Simulation summary

Ti$_{2}$Cl$_{3}$Br$_{3}$ [R3], two-dimensional (2D) nanosheet, layer number N = 1 / PBE+D3(BJ) / magnetization M 0.25 μB/atom
Na$_{3}$HF$_{2}$(001) surface [C2/m], 6.3 Å slab / HSE06@PBE / computed E$_{g}$ 4.94 eV
Sn2SiGe3 [P3m1], neutral Si vacancy (next to 4 Sn), 36-atom cell / PBEsol / mean outward displacement of first-shell atoms from the defect site -0.426 Å / maximum atomic displacement in the host lattice 0.596 Å
CdRh$_{2}$La$_{2}$(100) surface [P4/mbm], 11.4 Å slab / r²SCAN / E$_{vac}$ − E$_{F}$ 2.54 eV
Al$_{5}$Rh [Amm2], Rh$_{Al}^{0}$ (site 3 of 5), cell size N$_{atoms}$ = 36 / PBEsol / near-Fermi-level density of states (DOS, window half-width ≈ 0.4 eV) 0.361 states/eV per atom
LuKS$_{2}$(11$\bar{2}$0) surface [R$\bar{3}$m], 8.0 Å slab / r²SCAN / average nearest-neighbor distance 2.721 Å / distance between the top and bottom atomic planes of the slab 6.459 Å / minimum distance between any two atoms 2.527 Å
ScLa$_{3}$ [P6$_{3}$/mmc] / PET-OMat-S (machine-learned potential) / lowest Γ-point phonon frequency excluding acoustic modes (imaginary reported as negative) 28.81 cm⁻¹
TiNbO$_{4}$ [P4/mmm] / PBEsol / atomic volume 9.6 Å^3/atom
Ag2Cu2Al [I4mm], (110) surface, 8.4 Å film / PBEsol / E$_{vac}$ − E$_{F}$ 4.63 eV
ferroelectric NbLiO$_{3}$ [R3c] / PBE / a-axis lattice constant 5.189 Å / cell parameter along the c axis 14.01 Å / volumetric mass density 4.507 g/cc / average nearest-neighbor distance 1.925 Å / minimum distance between any two atoms 1.886 Å [experiment: a = 5.148, c = 13.863 Å (single crystal, congruent composition), density = 4700 kg/m³ (single crystal, trigonal 3m)]
B20 MnSi(001) surface, 4.4 Å slab / LDA / near-Fermi-level density of states (DOS, window half-width ≈ 0.2 eV) 0.780 states/eV per atom / electron spin polarization in an energy window around E$_{F}$ -22.90 % / max. atomic spin moment m$_{s}$ 2.391 μB
PtTiSe$_{3}$Te [Cm] / PBE+D3(BJ) / formation energy from the elements -0.64 eV per atom